Calculated properties

With r²SCAN+rVV10, we obtain for BiErK$_2$Te$_4$ (P2/m) a m$_e$*[010] of 0.16 mₑ, an electron effective mass along a direction 3° from [100] of 0.31 mₑ and an electron effective mass at 3° from the normal to the ab plane of 0.84 mₑ.
Calculations on arsenic monosulfide (C2/c) with r²SCAN+rVV10 yield an electron effective mass along a direction 20° from [001] of 0.88 mₑ, a m$_e$*[010] of 0.98 mₑ and an effective electron mass at 14° to the [101] direction of 2.5 mₑ.
Calculations on C$_{28}$H$_{22}$Cl$_2$CuN$_6$O$_2$S$_2$ (P$\bar{1}$) with r²SCAN+rVV10 yield an effective electron mass in the a direction of 6.3 mₑ and a m$_e$* at 8° from the (010) plane normal of 21 mₑ.
Calculations on CrCsOP$_2$S$_6$ (C2) with r²SCAN+rVV10 yield a m$_e$*[010] of 4.2 mₑ, an electron effective mass along a direction 2° from [100] of 5.8 mₑ and an electron effective mass at 2° from the normal to the ab plane of 41 mₑ.
With r²SCAN+U+rVV10, we obtain for MnSn2O2Br2 (C2/m) an electron effective mass along a direction 8° from [100] of 0.22 mₑ, a m$_e$*[010] of 0.54 mₑ and an electron effective mass at 8° from the normal to the ab plane of 1.2 mₑ.
Calculations on NP$_3$Sr$_6$ (R$\bar{3}$) with r²SCAN+rVV10 yield a m$_n$* parallel to the (001) plane of 0.28 mₑ and a m$_e$* along c of 0.27 mₑ.
With r²SCAN, we obtain for K$_2$O$_{17}$Ti$_8$ (C2/m) an effective electron mass in the a direction of 6.3 mₑ and a m$_e$*[010] of 7.3 mₑ.
Calculations on KN$_2$P (I$\bar{4}$2d) with r²SCAN yield a m$_n$* parallel to the (001) plane of 1.7 mₑ and a m$_e$* along c of 0.87 mₑ.
Calculations on C$_8$H$_{16}$MnN$_8$O$_6$ (P2$_1$/c) with r²SCAN+rVV10 yield an electron effective mass along a direction 6° from [100] of 2.9 mₑ, a m$_e$*[010] of 12 mₑ and an electron effective mass at 6° from the normal to the ab plane of 20 mₑ.
Calculations on BaCrO$_5$Sr$_2$ (I4/mcm) with r²SCAN+U yield a m$_n$* parallel to the (001) plane of 5.8 mₑ and a m$_e$* along c of 1.4 mₑ.
With r²SCAN+rVV10, we obtain for MgSbTl (Pnma) a m$_e$* along c of 0.12 mₑ, a m$_e$*[010] of 0.23 mₑ and an effective electron mass in the a direction of 0.31 mₑ.
Calculations on C$_8$H$_{22}$Al$_2$F$_2$N$_2$O$_8$P$_2$ (P$\bar{1}$) with r²SCAN+rVV10 yield a conduction-band effective mass along the bc-plane normal of 0.74 mₑ, a m$_e$* along c of 1.0 mₑ and a m$_e$* at 10° from the (010) plane normal of 2.1 mₑ.
Calculations on α-GaO(OH) (Pnma) with r²SCAN yield a m$_e$*[010] of 0.30 mₑ, an effective electron mass in the a direction of 0.31 mₑ and a m$_e$* along c of 0.35 mₑ.
With r²SCAN+U, we obtain for ordered Sr$_{0.5}$Ca$_{3.5}$Mn$_3$AlO$_{10}$ (P1) a m$_e$* at 3° from the (010) plane normal of 0.43 mₑ, an electron effective mass along a direction 3° from [100] of 0.55 mₑ and a m$_e$* along c of 4.6 mₑ.
With r²SCAN+rVV10, we obtain for SrCd3Br8 (R-3m) a m$_n$* parallel to the (001) plane of 0.32 mₑ and a m$_e$* along c of 0.35 mₑ.
Calculations on C8H8Ag2N4O5S (P-1) with r²SCAN+rVV10 yield an effective electron mass at 3° to the [1$\bar{1}$1] direction of 3.0 mₑ and an electron effective mass along a direction 20° from [100] of 22 mₑ.
With r²SCAN+U+rVV10, we obtain for Cl$_9$Rb$_3$W$_2$ (P6$_3$/mmc) a m$_n$* parallel to the (001) plane of 4.2 mₑ and a m$_e$* along c of 5.5 mₑ.
With r²SCAN, we obtain for CdNa$_2$S$_4$U (P2/m) a m$_e$*[010] of 3.1 mₑ, an electron effective mass along a direction 10° from [100] of 4.1 mₑ and an electron effective mass at 10° from the normal to the ab plane of 13 mₑ.
Calculations on ordered Cs$_{0.5}$K$_{0.5}$ClF (I4mm) with r²SCAN yield a m$_n$* parallel to the (001) plane of 5.5 mₑ and a m$_e$* along c of 1.4 mₑ.
With r²SCAN+rVV10, we obtain for Cl$_6$RuTl$_2$ (I4/mmm) a m$_n$* parallel to the (001) plane of 5.3 mₑ and a m$_e$* along c of 6.2 mₑ.
Calculations on FrHgPuSe$_3$ (Cmcm) with r²SCAN+rVV10 yield a m$_e$* along c of 2.2 mₑ and an effective electron mass in the a direction of 7.0 mₑ.
Calculations on Pb3Se2Cl2 (C2/m) with r²SCAN+rVV10 yield a m$_e$*[010] of 0.17 mₑ, a conduction-band effective mass along the bc-plane normal of 0.27 mₑ and a m$_e$* along c of 1.4 mₑ.
With r²SCAN, we obtain for CsF$_6$KTe (P3) a m$_n$* parallel to the (001) plane of 1.8 mₑ and a m$_e$* along c of 1.1 mₑ.
With r²SCAN+rVV10, we obtain for C6H4F2O (P212121) an effective electron mass in the a direction of 2.0 mₑ and a m$_e$*[010] of 5.3 mₑ.